DFT results

* P42/mnm MgF2(101) on R-3c GaF3(11-20): r2SCAN+rVV10 with HSE06 band edges valence band step from GaF$_{3}$ to MgF$_{2}$ 0.813 eV, conduction band step from GaF$_{3}$ to MgF$_{2}$ 2.68 eV
* I41/a HfGeO4(001) on P-3m1 La2O2S(0001): r2SCAN+rVV10 with HSE06 band edges valence band step from La$_{2}$O$_{2}$S to HfGeO$_{4}$ -2.33 eV, conduction band step from La$_{2}$O$_{2}$S to HfGeO$_{4}$ -0.173 eV
* cadmium chloride (0001)/zinc selenide (111)B heterointerface, fit 2: r2SCAN+rVV10 with HSE06 band edges valence band step from ZnSe to CdCl$_{2}$ -3.63 eV, conduction band step from ZnSe to CdCl$_{2}$ -1.11 eV
* ε-GaSe(0001)/tin disulfide (0001) heterointerface: r2SCAN+rVV10 with HSE06 band edges valence band step from SnS$_{2}$ to GaSe 1.88 eV, conduction band step from SnS$_{2}$ to GaSe 1.38 eV
* strontium fluoride (111)/manganese phosphorus trisulfide (001) heterointerface: r2SCAN+rVV10 with HSE06 band edges valence band step from MnPS$_{3}$ to SrF$_{2}$ -3.11 eV, conduction band step from MnPS$_{3}$ to SrF$_{2}$ 2.97 eV
* strontium fluoride (111)/Ba$_{2}$ZrO$_{4}$(001) heterointerface: r2SCAN+rVV10 with HSE06 band edges valence band step from Ba$_{2}$ZrO$_{4}$ to SrF$_{2}$ -4.05 eV, conduction band step from Ba$_{2}$ZrO$_{4}$ to SrF$_{2}$ 0.414 eV
* zinc chloride (010)/cubic zinc sulfide (110) heterointerface: r2SCAN+rVV10 with HSE06 band edges valence band step from ZnS to ZnCl$_{2}$ -1.83 eV, conduction band step from ZnS to ZnCl$_{2}$ 0.338 eV
* zinc chloride (110)/lead bromide (101) heterointerface: r2SCAN+rVV10 with HSE06 band edges valence band step from PbBr$_{2}$ to ZnCl$_{2}$ -1.07 eV, conduction band step from PbBr$_{2}$ to ZnCl$_{2}$ 0.980 eV
* silicon diselenide (110)/IGZO(11-20) heterointerface: r2SCAN+rVV10 with HSE06 band edges valence band step from InGaZnO$_{4}$ to SiSe$_{2}$ 0.492 eV, conduction band step from InGaZnO$_{4}$ to SiSe$_{2}$ 0.161 eV
* indium phosphide (110)/aluminum fluoride (10-14) heterointerface: r2SCAN+rVV10 with HSE06 band edges valence band step from AlF$_{3}$ to InP 6.29 eV, conduction band step from AlF$_{3}$ to InP -3.07 eV
* hexagonal gallium nitride (11-20)/zinc selenide (110) heterointerface: r2SCAN+rVV10 with HSE06 band edges valence band step from ZnSe to GaN -0.812 eV, conduction band step from ZnSe to GaN 0.0455 eV
* sodium iodide (100)/lead sulfide (100) heterointerface: r2SCAN+rVV10 with HSE06 band edges valence band step from PbS to NaI -1.58 eV, conduction band step from PbS to NaI 2.45 eV
* gadolinium gallium garnet (110)/copper gallium diselenide (101) heterointerface: r2SCAN+rVV10 with HSE06 band edges (remark: 4f levels left out) valence band step from CuGaSe$_{2}$ to Gd$_{3}$Ga$_{5}$O$_{12}$ -2.45 eV, conduction band step from CuGaSe$_{2}$ to Gd$_{3}$Ga$_{5}$O$_{12}$ 1.39 eV
* thallium monoselenide (110)/InGa$_{3}$N$_{4}$(010) [wurtzite (11-20)] heterointerface: r2SCAN+rVV10 with HSE06 band edges valence band step from InGa$_{3}$N$_{4}$ to TlSe 0.886 eV, conduction band step from InGa$_{3}$N$_{4}$ to TlSe -0.779 eV
* silicon carbide (100) (F-43m)/Ba$_{2}$PdF$_{6}$(100) heterointerface: r2SCAN+rVV10 with HSE06 band edges valence band step from Ba$_{2}$PdF$_{6}$ to SiC 1.56 eV, conduction band step from Ba$_{2}$PdF$_{6}$ to SiC -0.246 eV
* indium antimonide (110)/tetraindium tritelluride (010) heterointerface: r2SCAN+rVV10 with HSE06 band edges valence band step from In$_{4}$Te$_{3}$ to InSb 0.284 eV, conduction band step from In$_{4}$Te$_{3}$ to InSb -0.0936 eV